DFT results

Crystal, Symmetry, System, Functional, Result
IrCr2, "Cmcm, No. 63", strained +2.25% in shear between [100] and [010], r2SCAN+rVV10+SOC, DOS near E_F (about ±0.2 eV) 1.033 states/eV per atom; strain energy per atom 2.946 meV/atom; shear stress component 3.370 GPa
TaMoSi2As2, P4mm, -, r2SCAN+SOC, DOS near E_F (about ±0.2 eV) 0.343 states/eV per atom
Ni2Co3, I4/mmm, -, PBEsol, DOS near E_F (about ±0.2 eV) 1.251 states/eV per atom; near-E_F spin polarization -75.07 %; largest on-site spin moment 1.715 μ_B
HgZn2AgMg2, "C2/m, No. 12", "biaxial ε_∥ = +0.75%, (001) plane", r2SCAN, DOS near E_F (about ±0.2 eV) 0.254 states/eV per atom; avg. in-plane stress (+ = tension) 1.140 GPa
TiZrIn2, "P4mm, No. 99", -, WC, DOS near E_F (about ±0.2 eV) 0.880 states/eV per atom; mean Fermi velocity ⟨v_F⟩ 3.030 10⁵ m/s
Hf3C2, "P-3m1, No. 164", -, TM, DOS near E_F (about ±0.2 eV) 0.498 states/eV per atom
AuNbTaHf, "F-43m, No. 216", -, r2SCAN, DOS near E_F (about ±0.2 eV) 0.844 states/eV per atom; mean Fermi velocity ⟨v_F⟩ 3.411 10⁵ m/s; free-carrier plasma energy averaged over all directions 4.342 eV; orientation-averaged ρλ product 10.55 10⁻¹⁶ Ω m²
SnVS2Se2, "P-3m1, No. 164", "biaxial ε_∥ = -1%, (0001) plane", rVV10, DOS near E_F (about ±0.2 eV) 0.293 states/eV per atom; near-E_F spin polarization 77.32 %; largest on-site spin moment 1.188 μ_B; strain energy per atom 1.830 meV/atom; avg. in-plane stress (+ = tension) -1.360 GPa
CaFePtSi2, I-4m2, -, r2SCAN, DOS near E_F (about ±0.2 eV) 0.365 states/eV per atom
CaAuSb, P63mc, "+2.4% uniaxial strain along [1-100], other dimensions held", HSE06, DOS near E_F (about ±0.2 eV) 0.017 states/eV per atom; strain energy per atom 5.870 meV/atom; σ_uniaxial (tensile > 0) 3.026 GPa
HfZr2Pt3Sn3, Amm2, -, LDA, DOS near E_F (about ±0.2 eV) 0.548 states/eV per atom
Au3BaSi, "R3m, No. 160", -, PBEsol+D3, DOS near E_F (about ±0.2 eV) 0.306 states/eV per atom